Simulation summary

| Compound | Symmetry | Method | Result |
|---|---|---|---|
| CsIn4Br5 | I4, tetragonal | r²SCAN+rVV10 | ΔEf -0.93 eV per atom |
| Ba2NiPoO6 | Fm-3m, cubic | r²SCAN+U | volumetric mass density 7.51 g cm⁻³; energy above the convex hull of competing phases -28 meV atom⁻¹ |